First-principles data

According to r²SCAN, Mn3RhAs4 (space group P2/m) has a magnetization M of 1.47 μB/atom.